First-principles data

compound	symmetry	system	theory	result	experiment
HfZr3Si4	Pmm2	-	PBE	electronic density of states near the Fermi level (within about 0.2 eV) 0.417 states/eV per atom	-
Ni3Cu3Sn2	Pmm2	+2.4% uniaxial strain along [001]	SevenNet-0 (machine-learned potential)	V/N 13.6 Å³/atom	-
CuPt-ordered In0.5Ga0.5As	R3m	(0001) in-plane biaxial strain of +3.6%	PET-OMat-S (machine-learned potential)	E_strain 23.32 meV per atom; average in-plane stress (tensile positive) 3.625 GPa	-
Ga2AlSb3	Imm2	-	GW (G0W0@PBE)	calculated direct band gap 0.818 eV	-
In5GaAs6	P31m	-	PBEsol	bulk modulus B_0 57 GPa	-
GaNbC2	P63mc	(11-20) in-plane biaxial strain of +3%	PBEsol	average in-plane stress (tensile positive) 7.134 GPa	-
Hf2TiSiO8	I-4m2	-	PBE	directional harmonic mean hole mass ⟨1/m_h*⟩⁻¹ 4.149 m₀	-
GeTiO4	F-43m	-	B3LYP	calculated energy band gap 6.24 eV	-
K2HgO2	I4/mmm	under uniaxial strain of +1% in the [110] direction	HSE06@PBE	calculated direct band gap 3.786 eV	-
TiTaGeSi3	C222	biaxially strained by -4.5% in the (010) plane, cell otherwise fixed	PBEsol	electronic density of states near the Fermi level (within about 0.4 eV) 0.269 states/eV per atom; E_strain 104.0 meV per atom; average in-plane stress (tensile positive) -28.61 GPa	-
BaMgCd4Sb4	P2/m	-	PBE	G_VRH 11.95 GPa; Young's modulus E in the Hill approximation 32.37 GPa	-
CsCl-type PdAl	-	-	r2SCAN	formation energy per atom -0.90 eV/atom	PdAl (phase not stated): formation enthalpy = -180 kJ/mol
PtCoSi2	Pmc21	-	PET-OMat-S (machine-learned potential)	bulk modulus B_0 183 GPa	-
ordered Ga0.75Al0.25P	Cm	(001) in-plane biaxial strain of +3%	PBE	electron effective mass 0.17 m₀	-
Ti2MoPtSi4	Pm	at 16 GPa	PBEsol	lattice parameter along the a axis 4.560 angstrom; cell parameter along the b axis 3.909 angstrom; cell length c 6.062 angstrom; mass density 7.760 g cm⁻³; average nearest-neighbour interatomic distance 2.417 angstrom; shortest bond length from Si to its first coordination sphere 2.397 angstrom	-
CuAlBi2P2	C2	-	PBEsol	mass density 7.199 g cm⁻³; average nearest-neighbour interatomic distance 2.426 angstrom; lattice parameter along the a axis 10.94 angstrom; cell parameter along the b axis 4.353 angstrom; cell length c 7.019 angstrom; lattice angle β of the conventional cell 128.1 deg	-